PN₃S₂Cl₂F₂ (P1) was studied in r²SCAN+D4, where its average volume per atom equals 19.0 Å³ per atom.
potassium silver gold chloride (K₂AgAuCl₆) (P2₁/c) was studied in r²SCAN+rVV10, where its average volume per atom equals 26.4 Å³ per atom.
LiUOsO6 (R3) was studied in r²SCAN+U, where its average volume per atom equals 12.4 Å³ per atom.
manganese chromium vanadium oxide (MnCr₂VO₈) (Imm2) was studied in r²SCAN+U, where its average volume per atom equals 9.6 Å³ per atom.